We ran r²SCAN+D3(BJ) on Te$_3$P$_4$ (R-3m) (on the lattice of Te3As4) (remark: doubtful: a control may not isolate what it is meant to, or may not be quite as described) and found that its DOS within ~0.4 eV of E$_F$ is 0.275 states/eV per atom.

When TaNb$_3$Ni$_8$Cu$_4$ (Fmm2) (at 2.5 GPa) is calculated with GGA-PBEsol, the DOS within ~0.4 eV of E$_F$ is 0.613 states/eV per atom.

We ran WC on LaY5Bi6 (C2/m) (-0.8% uniaxial strain along [100]) and found that its DOS within ~0.4 eV of E$_F$ is 0.179 states/eV per atom.

We ran LDA on MgCdTe2 (P-3m1) and found that its DOS within ~0.4 eV of E$_F$ is 0.198 states/eV per atom.